DFT results

HSE06-D3(BJ)//r2SCAN+rVV10 gives the reaction O-H* + O-AlH2(NEtMe2)* → (O)2AlH(NEtMe2)* + H2 (later ligand exchange; following O-H* + AlH3(NEtMe2) → O-AlH2(NEtMe2)* + H2; the grafted Al is bonded to one O and one OH of the surface) on hydroxylated α-Al<sub>2</sub>O<sub>3</sub>(0001) (15.3 bridging OH nm⁻²) (1.37 nm² cell) (remark: not checked against measurements; the product probably has a lower form) a reaction energy to the separated products of -0.22 eV, a ΔE to the adsorbed products (before desorption) of -0.33 eV and an energy of desorption of the volatile reaction product of 0.11 eV. rev-vdW-DF2 gives the reaction Al(CH3CH(CH2)CH3)(dmap)* → Al(dmap)* + CH3CH(CH2)CH3* on Al-terminated Ni2Al3(10-11) (dmap: 1-dimethylamino-2-propoxide) (remark: this method puts whole depositions too far uphill) a ΔE of reaction with adsorbates at infinite separation of -0.03 eV. rev-vdW-DF2 predicts that the reaction cyclo[C(CH3)CH2CH2CHCH]* → MeCpH* + H* on Al-terminated D023-ZrAl3(110) (MeCpH: 1-methylcyclopentadiene) (remark: not checked against measurements) has a ΔE of reaction with adsorbates at infinite separation of 0.32 eV. HSE06-D3(BJ)//r2SCAN+rVV10 predicts that the reaction Ge2H6(g) + Cl* → GeH3* + GeH3Cl(g) (exchange with a surface group; the two bonds swap partners) at a surface Sn atom next to Ge on Cl-covered Ge(001)-2×1 (2.56 nm² cell) (remark: not checked against measurements; other bonds change too) has a reaction energy ΔE, separated reactants → separated products of -0.42 eV, an E<sub>rxn</sub> with the gaseous product still adsorbed, relative to the separated reactants of -0.63 eV and a desorption energy of the volatile product of 0.21 eV.